First-principles data

TmAgS2 (space group Pnma)
functional: r2SCAN
remark: 4f moments left out
magnetic moment per atom: 0.00 Bohr magnetons per atom

rutile osmium(IV) oxide
functional: r2SCAN
magnetic moment per atom: 0.00 Bohr magnetons per atom

Nb2CoAl3 (space group P4/mmm)
functional: r2SCAN
remark: the magnetic order is undecided
magnetic moment per atom: 0.00 Bohr magnetons per atom

monoclinic Ni$_{4}$TlPb$_{4}$Bi$_{8}$ (space group P2$_{1}$)
functional: r2SCAN
magnetic moment per atom: 0.00 Bohr magnetons per atom